r2SCAN with a full core hole run on a-InGaZnO4 (cooling rate 3 K/ps), O atom (of a hydroxyl; neighbours Zn at 2.13 Å (which has 5 O), In at 2.21 Å (5 O), In at 2.49 Å (6 O); H at 0.970 Å; 0.97 Å from the defect) at interstitial H (charge +1; as a hydroxyl; nearest metals Zn at 2.4 Å, Zn at 2.5 Å, In at 2.6 Å, In at 2.8 Å and Ga at 3.3 Å) (remark: such values missed their lab check; a learned potential made the glass) finished: defect-induced shift of the same atom's O K-edge onset = 2.03 eV, change in oxygen K-edge X-ray absorption centroid energy from that of the same atom without the defect = 0.76 eV